Simulation summary

KU2O6 (space group Fm-3m) by r²SCAN+U => volumetric mass density 6.70 g/cm^3, energy above the lowest-energy combination of other phases 44 meV per atom
Li4Mn2ZnGeAs2 (space group Imm2) by r2SCAN meta-GGA => volumetric mass density 4.21 g/cm^3, energy above the lowest-energy combination of other phases 85 meV per atom, cohesion energy 2.88 eV per atom, Fermi-level density of states 0.10 per eV per atom
ordered Cs0.5Rb0.5MgBi (space group P4mm, #99) by r²SCAN+rVV10 => volumetric mass density 5.19 g/cm^3, energy above the lowest-energy combination of other phases 4 meV per atom, cohesion energy 2.35 eV per atom
BaN2 (space group Pa-3, #205), spin-unpolarized by GGA-PBE => volumetric mass density 4.51 g/cm^3, cohesion energy 4.41 eV per atom, Fermi-level density of states 1.43 per eV per atom
Nb2B3Br15 (space group P3, #143) by r²SCAN+D4 => volumetric mass density 3.23 g/cm^3, energy above the lowest-energy combination of other phases 71 meV per atom
CoPd3 (space group Pm-3m, #221) by r2SCAN meta-GGA => volumetric mass density 11.03 g/cm^3, cohesion energy 4.25 eV per atom
YOsIrB2 (space group C2/c, #15) by r2SCAN meta-GGA => volumetric mass density 11.22 g/cm^3, cohesion energy 7.07 eV per atom, Fermi-level density of states 0.20 per eV per atom
K3Cu2AgP2 (space group C2/m, #12) by r2SCAN meta-GGA => volumetric mass density 3.56 g/cm^3, energy above the lowest-energy combination of other phases -2 meV per atom, cohesion energy 2.92 eV per atom